Computed values

Within rev-vdW-DF2, an ordered monolayer of the carboxylic acid C12H24O2 (R-COOH → RCOO* + ½ H2, R = undecyl) on adsorbate-free Co(0001) surface (coverage 3.81 molecules nm⁻², 1 per surface cell) (remark: this kind of calculation missed its lab check; such changes were mostly too negative) is found to have a WF shift vs. uncoated substrate of -1.31 eV. Within r2SCAN, Cl occupying the oxygen site in amorphous 1:3:2 In-Ga-Zn oxide (O site, d(Ga–O) = 1.82, 1.88 Å and d(Zn–O) = 1.94 Å in the defect-free cell) (remark: a learned potential made the glass; not checked against measurements; one site in one model) is found to have an energy of reaction of ½Cl2 with the oxygen vacancy of charge 0 to give a filled site of charge +1 (Fermi level at the bottom of the conduction band, negative if energetically favourable) of -1.85 eV and an energy of reaction of ½Cl2 with the oxygen vacancy of charge +2 to give a filled site of charge +1 (Fermi level at the bottom of the conduction band, negative if energetically favourable) of -2.50 eV. Within r2SCAN, an O atom (bonded to 2 Ga and 1 Zn; 2.14 Å from the defect) at an O vacancy (charge +2; the missing O was bonded to 3 Ga; nearest metals Ga at 2.3 Å, Ga at 2.3 Å, Ga at 2.6 Å, Ga at 2.8 Å and Ga at 3.5 Å) in amorphous Ga-Zn oxide (Ga:Zn = 5:1) (remark: not checked against measurements; a learned potential made the glass; without the cell's charged background, about 0.2 eV higher per unit of positive charge; with the core hole its sign may differ) is found to have an initial-state O 1s core-level binding energy shift relative to the O average in the defect-free film of 0.21 eV and an O 1s binding energy shift in the initial-state approximation, relative to the same atom without the defect of 0.15 eV. The reaction Pb* + F* + Hacac(g) → Pb(acac)* + HF(g) at a top Pb atom (originally bonded to 7 F) on β-PbF2(111) surface (1.35 nm² surface cell) was studied in r²SCAN+rVV10 (remark: not checked against measurements), where its ΔE of ligand uptake equals -0.12 eV. Within rev-vdW-DF2, the reaction RuCl2(CO)3* + Si* → RuCl(CO)3* + SiCl* on Ru/Si-terminated CsCl-type RuSi(110) is found to have a Ru-Cl separation at the saddle point for the dissociating bond of 2.79 angstrom, a d(Cl–Si) at the transition state for the incipient bond of 2.49 angstrom, an imaginary frequency of the transition state (magnitude, rigid slab) of 46 cm-1, a net charge on the adsorbate at the saddle point (Bader partitioning) of -0.63 e and a change in forward activation energy on including zero-point energy of -0.02 eV. Within RPBE//r²SCAN+rVV10, the reaction O-Hf(NMe2)3* + H2O → O-Hf(NMe2)2(OH)* + HNMe2 (co-reactant's ligand exchange; following O-H* + Hf(NMe2)4 → O-Hf(NMe2)3* + HNMe2; the grafted Hf is bonded to one O and one OH of the surface) on amorphous InGaZnO4 with 6.9 OH groups per square nanometer (1.16 nm² surface cell) (remark: not checked against measurements; one patch of a glass that a learned potential made) is found to have an energy of adsorption before reaction, with negative values for bound states of -0.69 eV and a reaction energy for the lowest-energy site found, between separated reactants and separated products of -1.49 eV. Within r²SCAN-D4//ωB97X-D3(BJ), the gas-phase dissociative ionization e⁻ + AlH2(NEtMe2) → AlH(NEtMe2)⁺ + H + 2 e⁻ (remark: not checked against measurements) is found to have a thermochemical threshold at 0 K of 8.60 eV. An O atom (bonded to 3 In and 1 Zn; 3.20 Å from the defect) at an O vacancy holding one H (charge -1; as H on metal; the missing O was bonded to 3 In; nearest metals In at 1.5 Å, In at 2.1 Å, In at 2.4 Å, Zn at 2.4 Å and In at 3.6 Å) in amorphous In-Zn-O with In:Zn = 2:1 was studied in r2SCAN (remark: not checked against measurements; a learned potential made the glass; it may ionize in a larger cell; metals trap two of the electrons, and in HSE06 such forms are almost never as stable as charge +1; includes a lasting rearrangement of the glass; without the cell's charged background, about 0.2 eV higher per unit of positive charge; with the core hole its sign may differ), where its initial-state O 1s core-level binding energy shift relative to the O average in the defect-free film equals -0.01 eV and its O 1s binding energy shift in the initial-state approximation, relative to the same atom without the defect equals 0.20 eV.